First-principles data

When a sheet of CaH2O2 (space group P-3m1) (3 layers) is calculated with SevenNet-0+D3(BJ) (machine-learned potential), the energy of cleavage is 0.49 J/m^2.
We ran LDA on InGaYN₃ (space group Cm) and found that its average bond length from In to its 4 closest atoms is 2.118 Å.
We ran PBEsol on Pb₃Se₂Te (space group I4/mmm) and found that its V/N is 30.2 Å³ per atom.
We ran PET-OMat-S (machine-learned potential) on the (0001) dhcp Co surface (10.1 Å thin film) and found that its surface energy is 2.07 J/m^2. Measurements on Co (Fm-3m) find a mean surface energy of 1.95 J/m² (solid at melting point).
We ran PBE on the (001) CuSr₂O₄ surface (space group I4/mmm) (12.1 Å thin film) (remark: doubtful) and found that its density of states within about 0.2 eV of the Fermi energy is 0.304 states/eV per atom.
When the (010) TiTaO₄ surface (space group Cmmm) (3.4 Å thin film) is calculated with LDA, the work function Φ is 5.55 eV.
When a sheet of MoNb₃S₈ (space group R3m) (2-layer) is calculated with PBE+D3(BJ), the work function Φ is 6.10 eV.
When In2NSb (space group R3m) is calculated with PBEsol, the V/N is 23.4 Å³ per atom.